rev-vdW-DF2 gives HF* on Si-terminated PtSi(011) (setting with b < a < c) a ΔE_ZPE,ads of 0.03 eV, a Bader net charge Q_ads of -0.08 e, an adsorption-induced work function change at a coverage of one adsorbate per 1.58 nm² of 0.31 eV and an ω_max of the adsorbate (harmonic) of 3560 1/cm.
rev-vdW-DF2 gives MoF4 on Si-terminated Mo5Si3(110) a ΔE_ZPE,ads of 0.06 eV, a Bader net charge Q_ads of -1.15 e, an adsorption-induced work function change at a coverage of one adsorbate per 1.01 nm² of 0.45 eV and an ω_max of the adsorbate (harmonic) of 629 1/cm.
rev-vdW-DF2 predicts that MoO2Br2/Mo(321) (remark: some starts fell apart, so it may be short-lived) has a ΔE_ZPE,ads of -0.01 eV, a Bader net charge Q_ads of -2.17 e, an adsorption-induced work function change at a coverage of one adsorbate per 1.11 nm² of 0.14 eV and an ω_max of the adsorbate (harmonic) of 529 1/cm.
rev-vdW-DF2 gives CH3C(CH3)O/Ni(111) a ΔE_ZPE,ads of 0.01 eV, a Bader net charge Q_ads of -0.45 e, an adsorption-induced work function change at a coverage of one adsorbate per 0.85 nm² of -0.77 eV and an ω_max of the adsorbate (harmonic) of 3023 1/cm.
rev-vdW-DF2 gives AlHI2 on Al-terminated Al3Ti(110) a ΔE_ZPE,ads of 0.02 eV, a Bader net charge Q_ads of -1.20 e, an adsorption-induced work function change at a coverage of one adsorbate per 1.4 nm² of 0.26 eV and an ω_max of the adsorbate (harmonic) of 1265 1/cm.
rev-vdW-DF2 gives cyclo-CH2CH2CH2CH2CH2 adsorbed on Ru(0001) a ΔE_ZPE,ads of -0.08 eV, a Bader net charge Q_ads of 0.01 e, an adsorption-induced work function change at a coverage of one adsorbate per 1.02 nm² of -0.78 eV and an ω_max of the adsorbate (harmonic) of 2999 1/cm.
rev-vdW-DF2 predicts that MoF3 on Si-terminated Mo3Si(110) has a ΔE_ZPE,ads of 0.04 eV, a Bader net charge Q_ads of -1.21 e, an adsorption-induced work function change at a coverage of one adsorbate per 1.35 nm² of 0.58 eV and an ω_max of the adsorbate (harmonic) of 612 1/cm.
rev-vdW-DF2 gives Mo((CH3)3CN)2(N(CH3)2)2 adsorbed on Si-terminated hexagonal MoSi2(10-11) (remark: some starts fell apart, so it may be short-lived) a ΔE_ZPE,ads of 0.17 eV, a Bader net charge Q_ads of -1.56 e, an adsorption-induced work function change at a coverage of one adsorbate per 1.78 nm² of -1.35 eV and an ω_max of the adsorbate (harmonic) of 3105 1/cm.
rev-vdW-DF2 predicts that BBr3/W(110) (remark: some starts fell apart, so it may be short-lived) has a ΔE_ZPE,ads of 0.01 eV, a Bader net charge Q_ads of -0.09 e, an adsorption-induced work function change at a coverage of one adsorbate per 1.14 nm² of -0.73 eV and an ω_max of the adsorbate (harmonic) of 798 1/cm.
rev-vdW-DF2 gives Si-terminated TiSi(210) (lattice constants b < c < a) with adsorbed TiI4 a ΔE_ZPE,ads of 0.01 eV, a Bader net charge Q_ads of -0.71 e, an adsorption-induced work function change at a coverage of one adsorbate per 0.97 nm² of 0.11 eV and an ω_max of the adsorbate (harmonic) of 254 1/cm.
rev-vdW-DF2 predicts that Sc(Me-amd)3 adsorbed on Al/Sc-terminated Al3Sc(111) (Me-amd: N,N'-dimethylacetamidinate) has a ΔE_ZPE,ads of 0.09 eV, a Bader net charge Q_ads of -0.50 e, an adsorption-induced work function change at a coverage of one adsorbate per 2.03 nm² of -1.37 eV and an ω_max of the adsorbate (harmonic) of 3082 1/cm.
rev-vdW-DF2 predicts that HN(CH3)2 adsorbed on C49 TiSi2(021) with Si termination (a < c < b setting) has a ΔE_ZPE,ads of 0.08 eV, a Bader net charge Q_ads of 0.01 e, an adsorption-induced work function change at a coverage of one adsorbate per 1.36 nm² of -0.99 eV and an ω_max of the adsorbate (harmonic) of 3289 1/cm.